Ga8RhSe7 [C2/m], short dopant–dopant distance; r2SCAN meta-GGA (remark: doubtful: it includes the strain energy of another functional's geometry); interaction energy of the pair (negative for attraction) -1.347 eV
CdGa11Sc4 [P4/mmm], intermediate pair configuration; HSEsol (remark: doubtful: it includes the strain energy of another functional's geometry); interaction energy of the pair (negative for attraction) 0.028 eV
In7FeP8 [Fmm2], close pair; MACE-MPA-0 (machine-learned potential); interaction energy of the pair (negative for attraction) 0.173 eV
Ag8PdZnAl2 [Cm], close pair; HISS (remark: doubtful: it includes the strain energy of another functional's geometry); interaction energy of the pair (negative for attraction) -0.043 eV
Al19Ga3In2Sb24 [P31m], short dopant–dopant distance; PET-OMat-S+D3(BJ) (machine-learned potential); interaction energy of the pair (negative for attraction) 0.054 eV
C9Li5O10P [Cm], widely separated impurity pair; r2SCAN+D3(BJ) (remark: doubtful: it relaxed to a cell whose proportions differ from the given one's by over 8%); interaction energy of the pair (negative for attraction) -2.503 eV
As5In7Sb3Ti [Cm], intermediate pair configuration; r2SCAN+D3(BJ) (remark: doubtful: it includes the strain energy of another functional's geometry); interaction energy of the pair (negative for attraction) 0.236 eV
Ta6S11Br [P31m], middle pair; OFR2 (remark: doubtful: it includes the strain energy of another functional's geometry); interaction energy of the pair (negative for attraction) -0.262 eV
BiHg5Te6 [P1], widely separated impurity pair; r2SCAN meta-GGA (remark: doubtful: it includes the strain energy of another functional's geometry); interaction energy of the pair (negative for attraction) -0.937 eV
S7Se4Sn2TeW4 [P1], widely separated impurity pair; optB88-vdW (remark: doubtful: it includes the strain energy of another functional's geometry); interaction energy of the pair (negative for attraction) 0.215 eV
Rb6Zr3S2F16 [P1], close pair; r2SCAN meta-GGA (remark: doubtful: it includes the strain energy of another functional's geometry); interaction energy of the pair (negative for attraction) -2.808 eV
Be6BrCd2Te11Zn4 [Cm], intermediate pair configuration; r2SCAN meta-GGA; interaction energy of the pair (negative for attraction) -1.280 eV
AsO7Sr3V2 [Cm], short dopant–dopant distance; vdW-DF-cx (remark: doubtful: it includes the strain energy of another functional's geometry); interaction energy of the pair (negative for attraction) -2.129 eV
In4Pd11Si [C2], widely separated impurity pair; HSE12s (remark: doubtful: it includes the strain energy of another functional's geometry); interaction energy of the pair (negative for attraction) -0.192 eV
Au5PtSb6Sn6 [P1], widely separated impurity pair; HISS (remark: doubtful: it includes the strain energy of another functional's geometry); interaction energy of the pair (negative for attraction) -0.025 eV
S2Se7TeZn10 [C2], intermediate pair configuration; r2SCAN+SOC (remark: doubtful: it includes the strain energy of another functional's geometry); interaction energy of the pair (negative for attraction) -0.022 eV
Al2B10Ga3P15 [P1], widely separated impurity pair; r2SCANh (remark: doubtful: it includes the strain energy of another functional's geometry); interaction energy of the pair (negative for attraction) -0.051 eV
Al7Rh8Sb [I4/mmm], short dopant–dopant distance; GGA-PBEsol (remark: doubtful); interaction energy of the pair (negative for attraction) -0.356 eV
C9Nb16Y2 [C2/m], intermediate pair configuration; PET-OMat-S (machine-learned potential); interaction energy of the pair (negative for attraction) -0.193 eV
AsBa2Ge2Se7Sr2 [P1], widely separated impurity pair; DFT-LDA (remark: doubtful: it includes the strain energy of another functional's geometry); interaction energy of the pair (negative for attraction) -0.813 eV
AsCd4Hg2Mg2Te7 [P1], intermediate pair configuration; GGA-PBEsol; interaction energy of the pair (negative for attraction) -0.020 eV
Cu10I2Sn5Te13 [P1], short dopant–dopant distance; DFT-LDA (remark: doubtful: it includes the strain energy of another functional's geometry); interaction energy of the pair (negative for attraction) 0.258 eV
Rb13Ba2Au5Br10 [I4], far pair; r2SCAN+D3(BJ) (remark: doubtful: it includes the strain energy of another functional's geometry); interaction energy of the pair (negative for attraction) 0.619 eV
GaGe2Si13W8 [Cm], intermediate pair configuration; HSE06 hybrid DFT (remark: doubtful: it includes the strain energy of another functional's geometry); interaction energy of the pair (negative for attraction) 0.298 eV